With r2SCAN+rVV10, we obtain for the reaction Si-H + H2 → Si-H + H2 of one molecule with one Si-H bond in hydrogenated amorphous silicon carbonitride (a-SiCN:H, 39 at.% H, Si36N22C28H54 cell) (at one 1.46 Å bond picked for a low product, with the attacked Si bonded to 1 H and 3 N, and the leaving H to 1 Si, in the product) (remark: the glass is a bond-switching model) an attacked-Si Bader charge of 3.00 e and a Bader charge on the attacking H atom of the molecule of -0.70 e.